Computed values

Crystal	Symmetry	System	Method	Remark	Result
B2 ScRu	Pm-3m	Zr substituting for Sc, 1 in 16	r²SCAN	-	substitution energy -0.65 eV
AlNZr3	Cmcm	Ta at the Zr position (Ta_Zr) (14-fold site), 1 out of 18	r2SCAN+SOC	doubtful: it includes the strain energy of another functional's geometry	substitution energy 0.83 eV
AuTa8(110) surface	I4/mmm	20.4 Å slab	GGA-PBEsol	-	density of states within about 0.2 eV of the Fermi level 0.907 states/eV per atom
Hf2NbCN2	I4mm	(110) surface, 11.2 Å film	GGA-PBEsol	-	surface energy 1.67 J/m2
RuV5	Cmmm	-	DFT-LDA	-	reflectance at 589 nm 60.99 %; refractive index at 589 nm 3.716; extinction coefficient at 589 nm 3.982; refractive index at 193 nm 0.926; extinction coefficient at 193 nm 2.559
CsKTe	P4/nmm	-	GGA-PBEsol	-	elastic constant C44 5.44 GPa; Poisson's ratio (Hill average) 0.304; longitudinal speed of sound in a polycrystal 2.426 km/s; transverse speed of sound in a polycrystal 1.287 km/s; elastic Debye temperature 120.1 K
Ca2PdPt8Sr	C2/m	neutral Pd on the Pt site (Pd_Pt) (7-fold site), 36-atom supercell, referenced to the pure elements	optB88-vdW	doubtful: it includes the strain energy of another functional's geometry	formation energy 0.34 eV
ordered PbS0.2Se0.4Te0.4(010) surface	C2/m	8.8 Å slab	WC	doubtful: it includes the strain energy of another functional's geometry	surface energy 0.42 J/m2
PbCd3Se3Te	Pmm2	neutral Cd vacancy (next to 2 Se and 2 Te), 32-atom cell, from the pure elements	HSE	-	formation energy 2.55 eV
In3P2Sb	Cm	Zn at the In position (Zn_In) (site 6 of 6), 1 out of 18	HSE	-	calculated gap between filled and empty levels 0.000 eV
Cd3PbSe2Te2	Amm2	-	MS-PBEl	-	hole mass (harmonic mean over directions) 0.685 m_e
HfIr2Sc	P4/mmm	Fe at the Ir position (Fe_Ir), 1 out of 16	GGA-PBEsol	-	density of states within about 0.4 eV of the Fermi level 0.499 states/eV per atom